First-principles data

compound & space group & method & remark & result \\
\hline
LaRh$_{2}$Zn$_{9}$ & I4$_{1}$/amd, #141 & r²SCAN & metallic, and in good metals electrons carry most of the heat & B/G 2.69; longitudinal wave speed c$_{L}$ 4.42 km s⁻¹; transverse speed of sound 2.20 km s⁻¹; average acoustic velocity 2.47 km s⁻¹; T$_{Debye}$ 293 K; minimum lattice thermal conductivity κ$_{min}$ 0.78 W/m·K \\
C26H20N6 & P-1 & HSE06 & - & calculated band gap 1.71 eV \\